Calculated properties

Q: What does LAK on r²SCAN geometries give for a Ga atom (neighbours O at 1.83, 1.90 and 1.94 Å; nearest metal In at 2.66 Å; 3.15 Å from the defect) with the most spin in its sphere at an O vacancy holding one H (charge 0; as H on metal; the missing O was bonded to 3 In; nearest metals In at 1.9 Å, In at 2.3 Å, In at 2.8 Å, In at 3.1 Å and Ga at 3.1 Å) in amorphous indium gallium zinc oxide with an atomic ratio of In:Ga:Zn = 4:1:1 (remark: not checked against measurements; a learned potential made the glass; the structure isn't a minimum in HSE06; the isotropic part lacks core polarization; this form is never the stable one in HSE06)?
A: The ⁶⁹Ga Fermi-contact hyperfine constant is 1064 MHz, the smallest-magnitude principal component of the ⁶⁹Ga HFC tensor is 1004 MHz, the intermediate-magnitude principal value of the ⁶⁹Ga hyperfine tensor is 1011 MHz and the principal value of A(⁶⁹Ga) with the largest magnitude is 1178 MHz.

Q: What does HSE06 on r²SCAN geometries give for a Ga atom (neighbours O at 1.84, 1.90 and 1.91 Å; nearest metal In at 3.06 Å; 2.83 Å from the defect) with the most spin in its sphere at an O vacancy holding one H (charge 0; as H on metal; the missing O was bonded to 1 In and 2 Ga; nearest metals Ga at 1.8 Å, In at 2.1 Å, Ga at 2.8 Å, In at 3.5 Å and Ga at 3.7 Å) in amorphous indium-gallium oxide (1:1 In:Ga) (remark: not checked against measurements; a learned potential made the glass; it may ionize in a larger cell; this method's Ga and In couplings were 30 to 70% too small in two measured radicals; the isotropic part lacks core polarization; this form is never the stable one in HSE06)?
A: The ⁶⁹Ga Fermi-contact hyperfine constant is 3627 MHz, the smallest-magnitude principal component of the ⁶⁹Ga HFC tensor is 3545 MHz, the intermediate-magnitude principal value of the ⁶⁹Ga hyperfine tensor is 3548 MHz and the principal value of A(⁶⁹Ga) with the largest magnitude is 3789 MHz.

Q: What does HSE06 on r²SCAN geometries give for a Ga atom (neighbours O at 1.79, 1.83 and 1.89 Å; H at 1.66 Å; nearest metal Zn at 3.05 Å; 1.66 Å from the defect) at an O vacancy holding one H (charge 0; as H on metal; the missing O was bonded to 3 Ga; nearest metals Ga at 1.7 Å, Ga at 2.0 Å, Ga at 2.0 Å, Zn at 3.5 Å and Ga at 3.5 Å) in amorphous Ga-Zn oxide (Ga:Zn = 2:1) (remark: not checked against measurements; a learned potential made the glass; this method's Ga and In couplings were 30 to 70% too small in two measured radicals; the isotropic part lacks core polarization; this form is never the stable one in HSE06)?
A: The ⁶⁹Ga Fermi-contact hyperfine constant is 540 MHz, the smallest-magnitude principal component of the ⁶⁹Ga HFC tensor is 503 MHz, the intermediate-magnitude principal value of the ⁶⁹Ga hyperfine tensor is 508 MHz and the principal value of A(⁶⁹Ga) with the largest magnitude is 610 MHz.

Task: estimate the HSE06 on r²SCAN geometries result for a Ga atom (neighbours O at 1.90, 1.94, 1.96 and 1.97 Å; nearest metal In at 2.94 Å; 1.96 Å from the defect) at an O vacancy with one H 2.8 Å away (charge 0; as H on metal; the missing O was bonded to 1 In, 1 Ga and 2 Zn; the metals nearest to the vacant site are Ga at 2.0 Å, In at 2.0 Å, Zn at 2.2 Å, Zn at 2.5 Å and In at 3.6 Å) in amorphous In-Ga-Zn oxide (In:Ga:Zn = 3:2:1) (remark: not checked against measurements; a learned potential made the glass; it may ionize in a larger cell; this method's Ga and In couplings were 30 to 70% too small in two measured radicals; the isotropic part lacks core polarization; this form is never the stable one in HSE06).
Answer: ⁶⁹Ga Fermi-contact hyperfine constant 758 MHz, smallest-magnitude principal component of the ⁶⁹Ga HFC tensor 727 MHz, intermediate-magnitude principal value of the ⁶⁹Ga hyperfine tensor 729 MHz and principal value of A(⁶⁹Ga) with the largest magnitude 818 MHz

Q: What does r2SCAN give for the metal with the most spin at an O vacancy holding one H (charge 0; with one electron trapped on metals) in amorphous indium gallium zinc oxide with an atomic ratio of In:Ga:Zn = 1:1:4 (remark: not checked against measurements; a learned potential made the glass; this method's Ga and In couplings were 30 to 70% too small in two measured radicals; the isotropic part lacks core polarization; such forms are almost never the stable ones; some sites may ionize in a larger cell; some sites have a separate and much higher structure than the next lower charge's)?
A: The most positive signed A_iso of ⁶⁹Ga among 5 sites where that is Ga is 2702 MHz and the ⁶⁹Ga isotropic hyperfine constant a_iso, 1σ over 5 sites where that metal is Ga is 579 MHz.

Task: estimate the r2SCAN result for a Ga atom (neighbours O at 1.81, 1.82, 1.86 and 1.88 Å; nearest metal Zn at 2.87 Å; 4.73 Å from the defect) at an O vacancy holding one H (charge 0; as H on metal; the missing O was bonded to 1 Ga and 2 Zn; nearest metals Ga at 1.8 Å, Zn at 1.9 Å, Zn at 1.9 Å, Zn at 3.2 Å and Zn at 3.3 Å) in amorphous gallium-zinc oxide (1:5 Ga:Zn) (remark: not checked against measurements; a learned potential made the glass; it may ionize in a larger cell; this method's Ga and In couplings were 30 to 70% too small in two measured radicals; the isotropic part lacks core polarization; this form is never the stable one in HSE06).
Answer: ⁶⁹Ga Fermi-contact hyperfine constant 48.6 MHz, smallest-magnitude principal component of the ⁶⁹Ga HFC tensor 46.8 MHz, intermediate-magnitude principal value of the ⁶⁹Ga hyperfine tensor 47.3 MHz and principal value of A(⁶⁹Ga) with the largest magnitude 51.6 MHz

Task: estimate the r2SCAN result for a Ga atom (neighbours O at 1.81, 1.89 and 1.89 Å; H at 1.83 Å; nearest metal Ga at 2.54 Å; 1.55 Å from the defect) at an O vacancy holding one H (charge 0; as H on metal; the missing O was bonded to 3 Ga; nearest metals Ga at 1.6 Å, Ga at 2.0 Å, Ga at 2.1 Å, Zn at 3.2 Å and Zn at 3.3 Å) in amorphous Ga-Zn oxide (Ga:Zn = 1:1) (remark: not checked against measurements; a learned potential made the glass; it may ionize in a larger cell; this method's Ga and In couplings were 30 to 70% too small in two measured radicals; the isotropic part lacks core polarization; this form is never the stable one in HSE06).
Answer: ⁶⁹Ga Fermi-contact hyperfine constant 827 MHz, smallest-magnitude principal component of the ⁶⁹Ga HFC tensor 782 MHz, intermediate-magnitude principal value of the ⁶⁹Ga hyperfine tensor 790 MHz and principal value of A(⁶⁹Ga) with the largest magnitude 909 MHz

Task: estimate the HSE06 on r²SCAN geometries result for a Ga atom (neighbours O at 1.83, 1.87, 1.88 and 1.93 Å; nearest metal Ga at 2.93 Å; 4.08 Å from the defect) at an O vacancy holding one H (charge 0; as H on metal; the missing O was bonded to 1 Ga and 3 Zn; nearest metals Zn at 1.8 Å, Zn at 2.0 Å, Ga at 2.2 Å, Zn at 2.5 Å and Zn at 3.2 Å) in amorphous indium gallium zinc oxide with an atomic ratio of In:Ga:Zn = 1:3:6 (remark: not checked against measurements; a learned potential made the glass; this method's Ga and In couplings were 30 to 70% too small in two measured radicals; the isotropic part lacks core polarization; this form is never the stable one in HSE06).
Answer: ⁶⁹Ga Fermi-contact hyperfine constant 157 MHz, smallest-magnitude principal component of the ⁶⁹Ga HFC tensor 148 MHz, intermediate-magnitude principal value of the ⁶⁹Ga hyperfine tensor 148 MHz and principal value of A(⁶⁹Ga) with the largest magnitude 175 MHz

Q: What does r2SCAN give for a Ga atom (neighbours O at 1.79, 1.83, 1.85 and 1.89 Å; nearest metal Ga at 2.90 Å; 4.58 Å from the defect) at an O vacancy holding one H (charge 0; as H on metal; the missing O was bonded to 1 Ga and 2 Zn; nearest metals Zn at 1.8 Å, Ga at 1.9 Å, Zn at 2.0 Å, Zn at 2.7 Å and Zn at 3.3 Å) in amorphous-phase InGaZnO4 (remark: not checked against measurements; a learned potential made the glass; it may ionize in a larger cell; this method's Ga and In couplings were 30 to 70% too small in two measured radicals; the isotropic part lacks core polarization; this form is never the stable one in HSE06)?
A: The ⁶⁹Ga Fermi-contact hyperfine constant is 144 MHz, the smallest-magnitude principal component of the ⁶⁹Ga HFC tensor is 141 MHz, the intermediate-magnitude principal value of the ⁶⁹Ga hyperfine tensor is 141 MHz and the principal value of A(⁶⁹Ga) with the largest magnitude is 152 MHz.

Q: What does HSE06 on r²SCAN geometries give for the metal with the most spin at an O vacancy holding one H (charge 0; with one electron trapped on metals) in amorphous In-Ga oxide (In:Ga = 1:5) (remark: not checked against measurements; a learned potential made the glass; this method's Ga and In couplings were 30 to 70% too small in two measured radicals; the isotropic part lacks core polarization; such forms are almost never the stable ones; some sites may ionize in a larger cell)?
A: The ⟨A_iso(⁶⁹Ga)⟩ over 17 sites where that is Ga is 2673 MHz, the A_iso(⁶⁹Ga), minimum over 17 sites where that is Ga is 1079 MHz, the most positive signed A_iso of ⁶⁹Ga among 17 sites where that is Ga is 4004 MHz, the ⁶⁹Ga isotropic hyperfine constant a_iso, 1σ over 17 sites where that metal is Ga is 897 MHz, the isotropic ⁶⁹Ga hyperfine coupling (mean over the 13 sites where it's bonded to 3 O) is 2799 MHz and the isotropic ⁶⁹Ga hyperfine coupling (mean over the 4 sites where it's bonded to 4 O) is 2265 MHz.

Q: What does r2SCAN give for a Ga atom (neighbours O at 1.78, 1.80, 1.88 and 2.01 Å; nearest metal Ga at 2.80 Å; 2.1 Å from the defect) at an O vacancy (charge +1; the missing O was bonded to 3 Ga; nearest metals Ga at 2.1 Å, Ga at 2.5 Å, Ga at 2.6 Å, Zn at 2.7 Å and Ga at 3.5 Å) in amorphous indium gallium zinc oxide with an atomic ratio of In:Ga:Zn = 1:3:2 (remark: not checked against measurements; a learned potential made the glass; this method's Ga and In couplings were 30 to 70% too small in two measured radicals; the isotropic part lacks core polarization; this form is never the stable one in HSE06)?
A: The ⁶⁹Ga Fermi-contact hyperfine constant is 105 MHz, the smallest-magnitude principal component of the ⁶⁹Ga HFC tensor is 100 MHz, the intermediate-magnitude principal value of the ⁶⁹Ga hyperfine tensor is 101 MHz and the principal value of A(⁶⁹Ga) with the largest magnitude is 113 MHz.

Q: What does HSE06 on r²SCAN geometries give for a Ga atom (neighbours O at 1.87, 1.87, 1.89, 2.00 and 2.26 Å; nearest metal Ga at 3.09 Å; 4.48 Å from the defect) at an O vacancy with one H 2.3 Å away (charge 0; as H on metal; the missing O was bonded to 1 In and 2 Ga; the metals nearest to the vacant site are Ga at 1.7 Å, Ga at 2.0 Å, In at 2.2 Å, Zn at 3.1 Å and Ga at 3.2 Å) in amorphous indium gallium zinc oxide with an atomic ratio of In:Ga:Zn = 1:4:1 (remark: not checked against measurements; a learned potential made the glass; this method's Ga and In couplings were 30 to 70% too small in two measured radicals; the isotropic part lacks core polarization; this form is never the stable one in HSE06)?
A: The ⁶⁹Ga Fermi-contact hyperfine constant is 83.0 MHz, the smallest-magnitude principal component of the ⁶⁹Ga HFC tensor is 80.7 MHz, the intermediate-magnitude principal value of the ⁶⁹Ga hyperfine tensor is 81.2 MHz and the principal value of A(⁶⁹Ga) with the largest magnitude is 87.2 MHz.